Calculated properties

SiGe (Fmmm) | DFT-PBEsol | calculated energy band gap 0.00 eV [measured: Si0.5Ge0.5 (alloy, amorphous): optical gap 1.43 eV (film, hydrogenated a-Si,Ge:H, about 50 at.% Ge, magnetron sputtered, Tauc plot)]
ordered Ge0.5Si0.5O2 (P2) | HSE06@PBE | calculated energy band gap 6.37 eV
WMoO6 (Pmma) | DFT-PBE | calculated energy band gap 0.15 eV
PtCo3Sn2Si2 (platinum cobalt tin silicide) (Pm), in the PtCo3Ge2Si2 lattice | DFT (LDA) | calculated energy band gap 0.00 eV